Computed values

According to r²SCAN, a Zn atom (bonded to 4 O; 3.96 Å from the defect) at interstitial H (charge -1; as H on metal; nearest metals Zn at 1.7 Å, Zn at 1.8 Å, Zn at 2.5 Å, Zn at 2.6 Å and Zn at 3.0 Å) in amorphous oxide of In and Zn in the atomic ratio 1:3 (remark: such values missed their lab check; a learned potential made the glass; usually not the lowest form at this charge; includes a lasting rearrangement of the glass) has a ⁶⁷Zn quadrupole coupling C_Q (eQV_zz/h) of -15.9 MHz and an EFG asymmetry parameter η of 0.41.

At the LAK on r2SCAN geometries level, a Zn atom (bonded to 4 O; to 5 O without the defect; 2.76 Å from the defect) at interstitial H (charge +1; as a hydroxyl; nearest metals In at 2.6 Å, In at 2.6 Å, Zn at 2.7 Å, Zn at 2.8 Å and Zn at 3.0 Å) in amorphous oxide of In and Zn in the atomic ratio 2:1 (remark: such values missed their lab check; a learned potential made the glass; includes a lasting rearrangement of the glass) shows a ⁶⁷Zn quadrupole coupling C_Q (eQV_zz/h) of -9.4 MHz.

According to HSE06 on r2SCAN geometries, a Zn atom (bonded to 4 O; 3.85 Å from the defect) at an O vacancy holding one H (charge -1; as H on metal; the missing O was bonded to 4 Zn; nearest metals Zn at 1.6 Å, Zn at 1.8 Å, Zn at 1.9 Å, Zn at 2.1 Å and Zn at 2.9 Å) in amorphous oxide of Ga and Zn in the atomic ratio 1:2 (remark: such values missed their lab check; a learned potential made the glass; it may ionize in a larger cell; metals trap two of the electrons, and in HSE06 such forms are almost never as stable as charge +1) has a ⁶⁷Zn quadrupole coupling C_Q (eQV_zz/h) of 31.5 MHz.

At the r²SCAN level, a Zn atom (bonded to 4 O; to 5 O without the defect; 2.52 Å from the defect) at an O vacancy (charge 0; the missing O was bonded to 1 In, 1 Ga and 2 Zn; nearest metals Ga at 1.6 Å, Zn at 1.9 Å, Zn at 2.5 Å, In at 2.5 Å and Ga at 3.5 Å) in amorphous InGaZnO₄ cooled from the melt at 3 K/ps (remark: such values missed their lab check; a learned potential made the glass) shows a ⁶⁷Zn quadrupole coupling C_Q (eQV_zz/h) of -30.4 MHz and an EFG asymmetry parameter η of 0.72.

According to LAK on r2SCAN geometries, a Zn atom (bonded to 4 O; 4.00 Å from the defect) at an O vacancy holding one H (charge -1; as H on metal; the missing O was bonded to 1 In and 3 Zn; nearest metals Ga at 1.5 Å, In at 1.8 Å, Zn at 2.5 Å, Zn at 2.6 Å and Zn at 3.3 Å) in amorphous In-Ga-Zn oxide (In:Ga:Zn = 1:1:4) (remark: such values missed their lab check; a learned potential made the glass; metals trap two of the electrons, and in HSE06 such forms are almost never as stable as charge +1) has a ⁶⁷Zn quadrupole coupling C_Q (eQV_zz/h) of 16.0 MHz.

At the HSE06 on r2SCAN geometries level, a Zn atom (bonded to 4 O; 3.56 Å from the defect) at an O vacancy (charge 0; the missing O was bonded to 1 Ga and 3 Zn; nearest metals Ga at 1.4 Å, Zn at 1.7 Å, Zn at 2.0 Å, Zn at 2.2 Å and In at 2.9 Å) in amorphous multicomponent oxide with In, Ga and Zn cations in a mole ratio of 1:1:2 (remark: such values missed their lab check; a learned potential made the glass) shows a ⁶⁷Zn quadrupole coupling C_Q (eQV_zz/h) of 11.9 MHz.

According to HSE06 on r2SCAN geometries, a Zn atom (bonded to 4 O; 3.40 Å from the defect) at an O vacancy (charge +2; the missing O was bonded to 4 In and 1 Zn; nearest metals Zn at 2.2 Å, In at 2.5 Å, In at 2.6 Å, In at 2.7 Å and In at 2.8 Å) in amorphous oxide of In and Zn in the atomic ratio 5:1 (remark: such values missed their lab check; a learned potential made the glass) has a ⁶⁷Zn quadrupole coupling C_Q (eQV_zz/h) of -24.4 MHz.

According to r²SCAN, a Zn atom (bonded to 4 O at 1.91 to 2.04 Å) in amorphous multicomponent oxide with In, Ga and Zn cations in a mole ratio of 1:3:6 (defect-free quenched configuration #1) (remark: such values missed their lab check; a learned potential made the glass) has a ⁶⁷Zn quadrupole coupling C_Q (eQV_zz/h) of 19.3 MHz and an EFG asymmetry parameter η of 0.88.

According to r2SCAN with semicore states, a Zn atom (bonded to 4 O at 1.91 to 2.08 Å) in amorphous multicomponent oxide with In, Ga and Zn cations in a mole ratio of 4:2:3 (defect-free quenched configuration #5) (remark: such values missed their lab check; a learned potential made the glass) has a ⁶⁷Zn quadrupole coupling C_Q (eQV_zz/h) of -20.0 MHz.

At the HSE06 on r2SCAN geometries level, a Zn atom (bonded to 4 O at 1.85 to 2.04 Å) in amorphous multicomponent oxide with In, Ga and Zn cations in a mole ratio of 2:1:2 (defect-free quenched configuration #4) (remark: such values missed their lab check; a learned potential made the glass) shows a ⁶⁷Zn quadrupole coupling C_Q (eQV_zz/h) of -26.2 MHz.

At the HSE06 on r2SCAN geometries level, a Zn atom (bonded to 3 O; 3.40 Å from the defect) at an O vacancy holding one H (charge -1; as H on metal; the missing O was bonded to 3 In and 1 Zn; nearest metals Zn at 1.9 Å, In at 2.2 Å, In at 2.2 Å, In at 2.8 Å and Zn at 3.5 Å) in amorphous multicomponent oxide with In, Ga and Zn cations in a mole ratio of 2:1:1 (remark: such values missed their lab check; a learned potential made the glass; it may ionize in a larger cell; metals trap two of the electrons, and in HSE06 such forms are almost never as stable as charge +1) shows a ⁶⁷Zn quadrupole coupling C_Q (eQV_zz/h) of 57.8 MHz.

At the LAK on r2SCAN geometries level, a Zn atom (neighbours O at 1.87, 2.01, 2.03 and 2.12 Å; nearest metal Zn at 2.83 Å; 2.14 Å from the defect) at an O vacancy (charge +2; the missing O was bonded to 2 In and 1 Zn; nearest metals Zn at 2.1 Å, In at 2.4 Å, In at 2.4 Å, Zn at 3.0 Å and In at 3.3 Å) in amorphous multicomponent oxide with In, Ga and Zn cations in a mole ratio of 5:1:6 (remark: such values missed their lab check; a learned potential made the glass; includes a lasting rearrangement of the glass) shows a ⁶⁷Zn quadrupole coupling C_Q (eQV_zz/h) of 33.8 MHz and an EFG asymmetry parameter η of 0.60.

At the r2SCAN with semicore states level, a Zn atom (bonded to 4 O at 1.92 to 2.46 Å) in amorphous Ga-Zn oxide (Ga:Zn = 1:1) (defect-free, quenched sample 1) (remark: such values missed their lab check; a learned potential made the glass) shows a ⁶⁷Zn quadrupole coupling C_Q (eQV_zz/h) of 37.3 MHz.

According to HSE06 on r2SCAN geometries, a Zn atom (bonded to 5 O at 1.96 to 2.35 Å) in amorphous multicomponent oxide with In, Ga and Zn cations in a mole ratio of 5:1:3 (defect-free quenched configuration #2) (remark: such values missed their lab check; a learned potential made the glass) has a ⁶⁷Zn quadrupole coupling C_Q (eQV_zz/h) of -13.0 MHz.

At the r²SCAN level, a Zn atom (bonded to 4 O; 3.41 Å from the defect) at interstitial H (charge +1; as a hydroxyl; nearest metals Ga at 2.4 Å, In at 2.5 Å, Ga at 2.7 Å, Ga at 2.8 Å and In at 3.2 Å) in amorphous In-Ga-Zn oxide (In:Ga:Zn = 2:2:1) (remark: such values missed their lab check; a learned potential made the glass) shows a ⁶⁷Zn quadrupole coupling C_Q (eQV_zz/h) of 22.7 MHz and an EFG asymmetry parameter η of 0.86.

According to LAK on r2SCAN geometries, a Zn atom (bonded to 4 O; 3.27 Å from the defect) at an O vacancy holding two H (charge +2; as one H on metal and a hydroxyl; the missing O was bonded to 1 In and 2 Ga; nearest metals Ga at 2.0 Å, In at 2.0 Å, Ga at 2.5 Å, Zn at 3.5 Å and Ga at 3.5 Å) in amorphous multicomponent oxide with In, Ga and Zn cations in a mole ratio of 2:3:1 (remark: such values missed their lab check; a learned potential made the glass) has a ⁶⁷Zn quadrupole coupling C_Q (eQV_zz/h) of 15.2 MHz.

At the r²SCAN level, a Zn atom (bonded to 5 O; to 4 O without the defect; 2.59 Å from the defect) at interstitial H (charge -1; as a hydroxyl; nearest metals Zn at 2.6 Å, Ga at 2.6 Å, In at 2.8 Å, Ga at 2.9 Å and Zn at 3.3 Å) in amorphous multicomponent oxide with In, Ga and Zn cations in a mole ratio of 3:2:1 (remark: such values missed their lab check; a learned potential made the glass; metals trap two of the electrons, and in HSE06 such forms are almost never as stable as charge +1; includes a lasting rearrangement of the glass) shows a ⁶⁷Zn quadrupole coupling C_Q (eQV_zz/h) of 19.5 MHz and an EFG asymmetry parameter η of 0.54.

At the LAK on r2SCAN geometries level, a Zn atom (bonded to 4 O; 3.22 Å from the defect) at interstitial H (charge -1; as H on metal; nearest metals Ga at 1.6 Å, Zn at 1.8 Å, Ga at 2.9 Å, Ga at 3.2 Å and Zn at 3.2 Å) in amorphous oxide of Ga and Zn in the atomic ratio 2:1 (remark: such values missed their lab check; a learned potential made the glass; usually not the lowest form at this charge; includes a lasting rearrangement of the glass) shows a ⁶⁷Zn quadrupole coupling C_Q (eQV_zz/h) of 18.2 MHz.

At the r2SCAN with semicore states level, a Zn atom (bonded to 4 O at 1.97 to 2.02 Å) in amorphous oxide of In and Zn in the atomic ratio 1:1 (defect-free quenched configuration #2) (remark: such values missed their lab check; a learned potential made the glass; the sign means little, as η is near 1) shows a ⁶⁷Zn quadrupole coupling C_Q (eQV_zz/h) of 21.7 MHz.

At the r²SCAN level, a Zn atom (bonded to 5 O; 3.91 Å from the defect) at an O vacancy (charge 0; the missing O was bonded to 4 Zn; nearest metals Zn at 1.5 Å, Zn at 1.8 Å, Zn at 2.0 Å, Zn at 2.4 Å and Zn at 3.2 Å) in amorphous oxide of In and Zn in the atomic ratio 1:5 (remark: such values missed their lab check; a learned potential made the glass) shows a ⁶⁷Zn quadrupole coupling C_Q (eQV_zz/h) of 14.9 MHz and an EFG asymmetry parameter η of 0.81.